Li3Dy [Fm-3m]
functional: MACE-MPA-0 (machine-learned potential)
formation energy per atom: 0.22 eV/atom

Ga2B2N3As [P3m1]
functional: PET-OMAD-S (machine-learned potential)
remark: doubtful: it includes the strain energy of another functional's geometry
formation energy per atom: -0.24 eV/atom

InPd$_3$Sc$_4$ [#166]
functional: PET-OMat-S (machine-learned potential)
formation energy per atom: -0.77 eV/atom

MoNbSe$_4$ [#164]
functional: DFT-LDA
remark: doubtful: it includes the strain energy of another functional's geometry
formation energy per atom: -0.77 eV/atom

Fe5Pt4Ni [P4/mmm]
functional: HSE06 hybrid DFT
formation energy per atom: -0.47 eV/atom

Au4AgAl [C2/m]
functional: r2SCAN meta-GGA
formation energy per atom: -0.15 eV/atom

PbS$_3$Sn$_2$ [#139]
functional: r²SCAN+rVV10
formation energy per atom: -0.57 eV/atom

Ba$_2$Pb$_4$PdPt [#38]
functional: PET-MAD-S 1.6 (machine-learned potential)
formation energy per atom: -0.66 eV/atom

Al$_2$LaSi$_2$ [#123]
functional: GGA-PBEsol
formation energy per atom: -0.45 eV/atom

B$_{12}$Lu [#225]
functional: HSE06 hybrid DFT
formation energy per atom: -0.24 eV/atom

Ba$_5$La$_2$Sn$_8$Sr [#139]
functional: GGA-PBEsol
formation energy per atom: -0.65 eV/atom

Sn2WMoS8 [P3m1]
functional: r2SCAN meta-GGA
remark: doubtful: it includes the strain energy of another functional's geometry
formation energy per atom: -0.45 eV/atom

Ga$_3$Se$_4$Te$_2$Tl$_3$ [#8]
functional: rVV10
formation energy per atom: -0.27 eV/atom

AlLa$_4$NO$_8$Si [#14]
functional: DFT-LDA
remark: doubtful: it includes the strain energy of another functional's geometry
formation energy per atom: -3.48 eV/atom

Au3AsS4 [Pmn21]
functional: PET-MAD-S 1.6 (machine-learned potential)
formation energy per atom: -0.03 eV/atom

Ge$_2$Pt$_2$Y [#139]
functional: GGA-PBEsol
formation energy per atom: -0.84 eV/atom

C$_2$Cr$_3$Ga [#194]
functional: HSE06 hybrid DFT
remark: doubtful
formation energy per atom: 0.12 eV/atom

inverse Heusler CoMn$_2$Si [#216]
functional: RPA@PBEsol
remark: doubtful: it includes the strain energy of another functional's geometry
formation energy per atom: -0.32 eV/atom

BiGa$_6$P$_2$Sb$_3$ [#156]
functional: DFT-LDA
formation energy per atom: -0.11 eV/atom

B2Al2NP3 [P3m1]
functional: GGA-PBEsol
formation energy per atom: -0.46 eV/atom

AgCuBr6 [P312]
functional: r2SCAN meta-GGA
formation energy per atom: -0.24 eV/atom

TaCu3Al [Cmcm]
functional: SG4
formation energy per atom: -0.04 eV/atom

ordered Au$_2$Al$_{0.5}$Ga$_{0.5}$ [#26]
functional: GGA-PBEsol
formation energy per atom: -0.26 eV/atom

Al$_4$Co$_2$Pt [#166], R-3m-ordered, unlike-pair fraction 50%
functional: r2SCAN meta-GGA
formation energy per atom: -0.68 eV/atom